First-principles data

Sr2N [R-3m] by phonons alone in PBEsol, at 300 K => electronic mean free path ℓ at T = 300 K 38.8 nm
Li4TiB4 [P-3m1] by phonons alone in PBEsol, at 300 K => electronic mean free path ℓ at T = 300 K 14.7 nm
In3Te4 [R-3m] by phonons alone in PBEsol, at 300 K => electronic mean free path ℓ at T = 300 K 8.1 nm
Zr2CSe MAX phase [P63/mmc] by phonons alone in PBEsol, at 300 K => electronic mean free path ℓ at T = 300 K 25.5 nm
SrCu2Si2 [I4/mmm] by phonons alone in PBEsol, at 300 K => electronic mean free path ℓ at T = 300 K 13.0 nm
MoCoNi2 [I4/mmm] by phonons alone in PBEsol, at 300 K => electronic mean free path ℓ at T = 300 K 4.6 nm
Pd4Ag2P [P4/mmm] by phonons alone in PBEsol, at 300 K => electronic mean free path ℓ at T = 300 K 14.1 nm
Mg2Rh3Al2 [I4/mmm] by phonons alone in PBEsol, at 300 K => electronic mean free path ℓ at T = 300 K 70.9 nm
TiVGaC [P-6m2] by phonons alone in PBEsol, at 300 K => electronic mean free path ℓ at T = 300 K 6.4 nm
CaSnAs [P4/nmm] by phonons alone in PBEsol, at 300 K => electronic mean free path ℓ at T = 300 K 9.7 nm
Th2Be2AlSi [Imm2] by phonons alone in PBEsol, at 300 K => electronic mean free path ℓ at T = 300 K 4.5 nm
LiPtIn2 [Fm-3m] by phonons alone in PBEsol, at 300 K => electronic mean free path ℓ at T = 300 K 11.6 nm
Li2PdIn [F-43m] by phonons alone in PBEsol, at 300 K => electronic mean free path ℓ at T = 300 K 11.5 nm
Ba2Pt [R-3m] by phonons alone in PBEsol, at 300 K => electronic mean free path ℓ at T = 300 K 17.0 nm
SrIr3B2 [P6/mmm] by phonons alone in PBEsol, at 300 K => electronic mean free path ℓ at T = 300 K 20.3 nm
Sc2RhPd [Fm-3m] by phonons alone in PBEsol, at 300 K => electronic mean free path ℓ at T = 300 K 13.8 nm
Li2InGa [F-43m] by phonons alone in PBEsol, at 300 K => electronic mean free path ℓ at T = 300 K 13.3 nm
SrNi2Si [P63/mmc] by phonons alone in PBEsol, at 300 K => electronic mean free path ℓ at T = 300 K 8.6 nm
Nb2TcOs [Fm-3m] by phonons alone in PBEsol, at 300 K => electronic mean free path ℓ at T = 300 K 3.9 nm
C15 ScAl2 by phonons alone in PBEsol, at 300 K => electronic mean free path ℓ at T = 300 K 8.2 nm
GaHf2SbTe2 [P-4m2] by phonons alone in PBEsol, at 300 K => electronic mean free path ℓ at T = 300 K 19.5 nm
YAg2 [I4/mmm] by phonons alone in PBEsol, at 300 K => electronic mean free path ℓ at T = 300 K 16.1 nm
LiB [P63/mmc] by phonons alone in PBEsol, at 300 K => electronic mean free path ℓ at T = 300 K 14.7 nm
Pt2CuAg [P-3m1] by phonons alone in PBEsol, at 300 K => electronic mean free path ℓ at T = 300 K 22.1 nm
Nb2SnSb3 [Fmm2] by phonons alone in PBEsol, at 300 K => electronic mean free path ℓ at T = 300 K 4.8 nm
LaCo2NiB2 [Cmmm] by phonons alone in PBEsol, at 300 K => electronic mean free path ℓ at T = 300 K 10.2 nm
ZrNi2Si2 [I4/mmm] by phonons alone in PBEsol, at 300 K => electronic mean free path ℓ at T = 300 K 8.7 nm
Th2TcAl3 [R-3m] by phonons alone in PBEsol, at 300 K => electronic mean free path ℓ at T = 300 K 5.6 nm
YMgSn [I4/mmm] by phonons alone in PBEsol, at 300 K => electronic mean free path ℓ at T = 300 K 11.8 nm
C11b Ti2Pd by phonons alone in r2SCAN, at 300 K => electronic mean free path ℓ at T = 300 K 7.8 nm
KPt2 [Fd-3m] by phonons alone in PBEsol, at 300 K => electronic mean free path ℓ at T = 300 K 12.6 nm
HfTaCAs [P-3m1] by phonons alone in PBEsol, at 300 K => electronic mean free path ℓ at T = 300 K 22.0 nm